DFT results

ordered Sn0.125Si0.375Ge0.5 (P-4m2) was studied in PBE, where its volume equals 23.7 Å3/atom.

PdPtSn8 (C222) (-1.5% [100] uniaxial strain) was studied in PBEsol, where its electronic density of states near the Fermi level (within about 0.2 eV) equals 0.363 states/eV per atom, its E_strain equals 1.716 meV atom⁻¹ and its longitudinal stress in uniaxial tension (+) or compression (−) equals -1.489 GPa.

Within GFN1-xTB (tight binding), ordered Ge0.25Si0.75 (R3m) (under 3 GPa) is found to have a lowest ω_opt(Γ) (< 0 if imaginary) of 72.81 cm-1.

Mg3O2S (P-3m1) was studied in WC, where its Debye temperature from elastic constants equals 719.2 K.

Within MACE-MPA-0 (machine-learned potential), ordered Sn0.2Si0.8C (I-4m2) (remark: without LO-TO splitting) is found to have a highest Γ-point phonon frequency of 815 cm-1.

A two-dimensional structure of ordered Bi2S1.5Se1.5 was studied in TPSS, where its electron affinity (EA) equals 4.49 eV.

zirconium disilicide (ZrSi2) (I4/mmm) was studied in PET-OMAD-S (machine-learned potential) (remark: without LO-TO splitting), where its highest Γ-point phonon frequency equals 292 cm-1.

As measured, NiMnSb (F-43m) has an ordered moment of 3.85 μB (half-Heusler, for Mn, spin moment only, XMCD sum rules). Within r2SCAN+rVV10, C1b NiMnSb is found to have an electronic density of states near the Fermi level (within about 0.2 eV) of 0.293 states/eV per atom, a mean magnitude of the group velocity on the Fermi surface of 7.618 10⁵ m/s, a DOS spin polarization near EF of 54.63 % and a highest spin magnetic moment among all atomic sites of 3.957 μB.